First-principles data

Sr₃Au₂Sn(101) [P4/mmm], 7.2 Å slab by GGA-PBEsol → computed band gap 0.00 eV
Pt₄PdZn₅(110) [P4/mmm], 4.0 Å slab by r²SCAN → computed band gap 0.00 eV
Zr3Fe2Cu [P4/mmm], (110) surface, 8.8 Å film by HSE → computed band gap 0.00 eV
Bi₂SSe₂(001) [Pnma], 11.5 Å slab by GGA-PBEsol → computed band gap 1.21 eV
Cs₂TlMnCl₆(110) [Fm-3m], 14.9 Å slab by HSE12s → computed band gap 0.00 eV
CdZn3S3Te [Imm2] by GGA-PBEsol → computed band gap 0.39 eV
Cs₂RuCl₆(110) [Fm-3m], 3.6 Å slab by HSE → computed band gap 1.87 eV
Cs₂CdGeO₄ [I-4] by HSE → computed band gap 4.13 eV